DFT results

Compound, Symmetry, Case, Functional, Remark, Result
wurtzite AlN, -, "(0001) film at +2% biaxial strain, lowest unconstrained path found for polarization reversal in 48 formula units", DFT-LDA, not checked against measurements, switching barrier 87.0 meV per formula unit
"amorphous mixed oxide of indium, gallium and zinc in the atomic proportions 5:1:6", -, "O atom (bonded to 3 In and 1 Zn; 3.24 Å from the defect) at an O vacancy holding one H (charge -1; as H on metal; the missing O was bonded to 1 In, 1 Ga and 1 Zn; nearest metals In at 1.7 Å, In at 2.0 Å, In at 2.3 Å, Zn at 2.3 Å and Zn at 3.7 Å)", LAK on r2SCAN geometries, "such values missed their lab check; a learned potential made the glass; the structure isn't a minimum in HSE06; metals trap two of the electrons, and in HSE06 such forms are almost never as stable as charge +1", quadrupole coupling C_Q of ¹⁷O -2.18 MHz
"hydroxylated ZrO2(-111) in the monoclinic phase, with 4.5 bridging OH/nm²", -, "reaction HfI4 → HfI3* + I*, 10 Pa gas pressure, 1.33 nm² cell", transition-state theory on HSE06-D3(BJ)//r2SCAN+rVV10, r2SCAN+rVV10 missed its lab check on sticking probabilities, log10 of the reverse rate constant in s⁻¹ (250 °C) 7.5
the second transition state in the aqueous cleavage of the Si-O bond of Si(OH)3-OCH3 (a cluster model of deposited SiO2) by acid hydrolysis with H3O⁺, -, "3 further explicit waters, etchant at 1 mol/L, associative path; at this point: Si-O breaks and H transfer", ωB97M-V/SMD//B3LYP-D4, -, Si-O Wiberg bond order (bond to the leaving group) 0.30; intrinsic atomic orbital charge on the central Si 1.90 e; intrinsic atomic orbital charge on the leaving O -0.57 e
TiCuSi, "Pnma, no. 62", "at the r2SCAN equilibrium geometry, lattice constants ordered b < a < c", HSE06 + Boltzmann transport with a constant mean free path, not checked against measurements, "transverse orbital magnetoresistance Δρ/ρ (averaged over three axes, with field times mean free path at 100 T nm) 1.6 %; transverse orbital magnetoresistance Δρ/ρ (averaged over three axes, with field times mean free path at 1000 T nm) 47 %; longitudinal orbital magnetoresistance Δρ/ρ (averaged over three axes, with field times mean free path at 100 T nm) 1.1 %; longitudinal orbital magnetoresistance Δρ/ρ (averaged over three axes, with field times mean free path at 1000 T nm) 29 %"
α-Al2O3, R-3c, Y on Al's site, DD-RSH-CAM, -, "distance from the Y atom to its nearest neighbour, O (charge -2) 2.11 Å; displacement of the Y atom from the lattice site (charge -2) 0.24 Å"
gaseous GaMe(NCO), -, name: (isocyanato)(methyl)gallium, ωB97X-D3(BJ), -, Hirshfeld charge on the Ga atom 0.44 e; Hirshfeld charge on the methyl ligand -0.10 e; Hirshfeld charge on the isocyanato ligand -0.34 e; Hirshfeld spin population on the Ga atom 0.70; Hirshfeld spin population on the methyl ligand 0.20; Hirshfeld spin population on the isocyanato ligand 0.10
gaseous ZnMe(NCO)⁺, -, "doublet, cation of: (isocyanato)(methyl)zinc", ωB97X-D3(BJ), -, zero-point energy 1.290 eV; lowest harmonic wavenumber 43 cm-1; highest harmonic wavenumber 3189 cm-1
the reaction NH2* → NH* + H* on Ni/Si-terminated NiSi(010) (axes b < a < c), -, -, RPBE//rev-vdW-DF2, not checked against measurements, reaction energy (each species adsorbed separately) -0.21 eV
"Si(100)(2×1) with 0.5 ML OH and 0.5 ML H paired on each dimer, with OH confined to one side of the row", -, "N atom (in C5H9N2, which has no bond to the surface; bonded to 3 C; one of 2 alike) of reacted 1,3-dimethylimidazol-2-ylidene (turned into C5H9N2 (with H from the slab, with no bond to the surface)), coverage 0.85 × 10¹⁴ cm⁻²", HSE06 ΔSCF on r2SCAN+rVV10 geometries, "other products may be lower; less sure, as electrons probably drifted into a level that the hole pulls down", "core-level N 1s binding energy (from the vacuum level of the adsorbate-free surface, calibrated to one measured line) 406.89 eV"
amorphous InGaZnO4 (cooled at 3 K/ps), -, "O atom (bonded to 1 In and 2 Ga; 3.10 Å from the defect) at an O vacancy holding one H (charge +1; as H on metal; the missing O was bonded to 2 In and 1 Zn; nearest metals Zn at 1.8 Å, In at 2.1 Å, In at 2.1 Å, Ga at 3.3 Å and Zn at 3.5 Å)", LAK on r2SCAN geometries, such values missed their lab check; a learned potential made the glass, quadrupole coupling C_Q of ¹⁷O 5.12 MHz
gas-phase negative ion formation via e⁻ + C6F14 → CF3CFCF2CF2CF2CF3 + F⁻, -, parent molecule: perfluorohexane, ωB97M-V//ωB97X-D3(BJ), not checked against measurements, thermochemical threshold energy at 0 K 1.57 eV
W, "Im-3m, no. 229", "free-standing (111) nanofilm (thickness 1.19 nm), at 300 K, for charge transport in the [10-1] direction in a slab of 13 atomic planes", PBEsol + non-self-consistent spin-orbit coupling on rescaled r2SCAN geometries, not checked against measurements, ballistic conductance per width 7.13 G₀/nm; ballistic conductance per cross-sectional area 0.466 ×10¹⁵ S/m²; ratio to the bulk's ballistic conductance per area 0.566; ratio to the bulk's conductivity (at the same constant relaxation time) 0.211
ZnS, "F-43m, no. 216", "intrinsic stacking fault (ISF) on (111), ε_xx = ε_yy = −2% with x and y in the plane, one per 44 Å in a periodic cell", TASK on r2SCAN geometries, not checked against measurements; a shift away from the gap comes only from the repetition, calculated band gap narrowing -0.007 eV; valence band edge relative to the perfect crystal's 0.003 eV; conduction band edge relative to the perfect crystal's 0.009 eV
hydrolytic cleavage of the silicon–oxygen bond of the SiO2 model compound Si(OH)3-OSi(OH)3 by H2O in an aqueous medium, -, "+3 explicit H2O, pure H2O, associative", ωB97M-V/SMD//B3LYP-D4, this method missed its lab check, gas-phase electronic part of the Gibbs energy barrier at 25 °C -15.9 kJ/mol; continuum solvation part of the Gibbs energy barrier at 25 °C 29.7 kJ/mol; zero-point part of the Gibbs energy barrier at 25 °C 14.8 kJ/mol; thermal enthalpy part of the Gibbs energy barrier at 25 °C -7.1 kJ/mol; entropic (-TΔS) part of the Gibbs energy barrier at 25 °C 60.5 kJ/mol
gaseous WO2(NH2)⁺, -, "singlet, cation of: amidodioxotungsten", ωB97X-D3(BJ), -, Hirshfeld charge on the W atom 1.25 e; Hirshfeld charge on each O atom -0.21 e; Hirshfeld charge on the amido ligand 0.18 e
"clean Ge(001)-2×1, strained by +1.5% in its plane", -, "reaction SiH2Cl2(g) → SiHCl2* + H* (dissociative adsorption) at the two atoms of one dimer (bare Ge and bare Ge), 2.64 nm² cell", transition-state theory on rev-vdW-DF2//r2SCAN+rVV10, r2SCAN+rVV10 missed its lab check on barriers, "log10 of the rate of crossing the barrier in s⁻¹ (from the gas at 1 Torr, per free site, 300 °C) -0.7; log10 of the rate of crossing the barrier in s⁻¹ (from the gas at 1 Torr, per free site, 400 °C) -0.4; log10 of the rate of crossing the barrier in s⁻¹ (from the gas at 1 Torr, per free site, 500 °C) -0.2; log10 of the rate constant of crossing the barrier in s⁻¹ (from the adsorbed state, 300 °C) 7.7; log10 of the rate constant of crossing the barrier in s⁻¹ (from the adsorbed state, 400 °C) 8.3; log10 of the rate constant of crossing the barrier in s⁻¹ (from the adsorbed state, 500 °C) 8.8"
gas-phase dissociation RhCp(C2H4)(CO) → RhCp(C2H4) + CO, -, -, r2SCAN-D4//ωB97X-D3(BJ), not checked against measurements, bond dissociation energy at 0 K 2.44 eV
"peroxide O-O dimer (self-trapped holes, defect charge +2) in amorphous In-Ga-O (1:1 In:Ga)", -, "localized within a few Å of an O site at the valence band maximum, originally coordinated by one Ga (1.88 Å) and two In (2.06, 2.08 Å)", HISS, "a learned potential made the glass; not checked against measurements, and a related check on crystals missed; a single hole may be bound too weakly; one site in one model", effective correlation energy U -0.21 eV
SiHI3* → SiI3* + H* on the Si-terminated CoSi2(111) surface, -, -, rev-vdW-DF2, the saddle is mainly another motion than the bond's breaking, Si-H distance in the transition state (breaking bond) 1.62 Å; magnitude of the transition state's imaginary frequency (rigid slab) 133 cm-1; net Bader charge on the adsorbate in the transition state -0.07 e; zero-point correction to the forward barrier -0.07 eV
gas-phase reaction Zn(C2H5)2 + CH3OH → Zn(C2H5)(CH3O) + C2H6, -, -, ωB97X-D3(BJ), -, "activation entropy at 298 K and 1 bar (from separated reactants, singlet path) -152.5 J/(mol K); zero-point contribution to the activation enthalpy (from separated reactants, singlet path) -8.2 kJ/mol"
Ti on Mo's site beside O on S's site in free-standing monolayer 2H-MoS2, -, -, dielectric-dependent range-separated hybrid r2SCAN, such values missed their lab check, transition level above valence band (-1/-2) 2.27 eV; transition level below conduction band (-1/-2) 0.48 eV; transition level relative to the vacuum level (-1/-2) -4.39 eV
the transition state of the gas-phase ligand exchange SiCl4 + Al(C2H5)3 → SiCl3CH2CH3 + Al(C2H5)2Cl, -, singlet path, ωB97X-D3(BJ), -, Si-Cl distance (breaking bond) 2.14 Å; Si-Cl Mayer bond order (breaking bond) 0.90; Al-C distance (breaking bond) 2.05 Å; Al-C Mayer bond order (breaking bond) 0.68; Si-C distance (forming bond) 2.42 Å; Si-C Mayer bond order (forming bond) 0.44
gaseous MoCpH(CO)3, -, name: tricarbonyl(cyclopentadienyl)hydridomolybdenum, ωB97M-V without VV10//ωB97X-D3(BJ), -, dipole moment 3.72 D
"1T-PtS2 monolayer, free-standing, with adjacent upper-face and lower-face S vacancies at minimum separation and one Pb atom", -, "adsorption geometry, 46-atom sheet under periodic boundary conditions", r2SCAN+rVV10, -, highest filled level relative to the vacuum (on the atom's side) -5.52 eV; lowest empty level relative to the vacuum (on the atom's side) -5.02 eV
Y3AlC3, "Pmma, no. 51", "at the r2SCAN equilibrium geometry, lattice constants ordered b < a < c", r2SCAN meta-GGA, "without dispersion, so weakly bound layers or chains may lie too far apart", mean Fermi velocity 5.27 ×10⁵ m/s
"amorphous mixed oxide of indium, gallium and zinc in the atomic proportions 1:3:6", -, "O atom (bonded to 2 Ga and 2 Zn; 3.00 Å from the defect) at an O vacancy holding one H (charge -1; as H on metal; the missing O was bonded to 2 Ga and 2 Zn; nearest metals Ga at 1.8 Å, Ga at 2.2 Å, Zn at 2.4 Å, Zn at 2.6 Å and Zn at 2.9 Å)", HSE06 on r2SCAN geometries, "such values missed their lab check; a learned potential made the glass; metals trap two of the electrons, and in HSE06 such forms are almost never as stable as charge +1", quadrupole coupling C_Q of ¹⁷O 2.99 MHz
oxidative addition Ru(CH2CHCH2)2(g) + SiH2Cl2(g) → RuH(CH2CHCH2)2(SiHCl2)(g), -, -, ωB97X-D3(BJ), -, reaction entropy at 298 K and 1 bar -183.2 J/(mol K); zero-point contribution to the reaction enthalpy 11.9 kJ/mol
pristine monoclinic HfO2(-111), -, "ligand transfer O* + BF3 → O-BF2* + F*, which hands F to a top Hf atom (originally bonded to 6 O), periodic surface cell, 1.31 nm² in area", r2SCAN+rVV10, the saddle covers only a later part of the step, Bader charge of the reacting Hf atom at the transition state 2.77 e; Bader charge of the reacting O atom at the transition state -1.54 e; Bader charge of the reacting B atom at the transition state 2.49 e; Bader charge of the reacting F atom at the transition state -0.74 e
"Ti(OH)3-NH2 + HF reaction in water (Ti–N cleavage, cluster model of an oxidized Ti nitride surface)", -, "3 extra explicit H2O, [etchant] = 1 M, incoming ligand coordinates to the metal first", LC-ωPBE-D3(BJ)/SMD//B3LYP-D4, this method missed its lab check; includes the metal's uptake of water; the metal may hold too few waters, "Gibbs energy of the reactant complex relative to the separated reactants (25 °C) -8.4 kJ/mol; Gibbs energy of the first transition state relative to the separated reactants (Ti-F forms, 25 °C) 16.3 kJ/mol; Gibbs energy of the intermediate relative to the separated reactants (with the bond whole and a new group other than water on the metal, 25 °C) -42.5 kJ/mol; Gibbs energy of the second transition state relative to the separated reactants (Ti-N breaks, 25 °C) -6.1 kJ/mol; Gibbs energy of the product complex relative to the separated reactants (25 °C) -44.3 kJ/mol"
RuAl, Pm-3m, "free-standing 1.04 nm thick (100) film, 7 atomic layers, both faces Al-terminated, with 5.6 O atoms/nm² adsorbed in an ordered layer on the top face, 300 K, current along [011]", r2SCAN meta-GGA, not checked against measurements, ballistic conductance per width (Fermi level shifted by -0.2 eV) 11.5 G₀/nm; ballistic conductance per width (Fermi level shifted by -0.1 eV) 10.5 G₀/nm; ballistic conductance per width (Fermi level shifted by +0.1 eV) 8.42 G₀/nm; ballistic conductance per width (Fermi level shifted by +0.2 eV) 7.97 G₀/nm
the gas-phase reaction MoOCl → MoO + Cl, -, -, RPBE//PBE0-D3(BJ), -, reaction enthalpy at 298 K 445.5 kJ/mol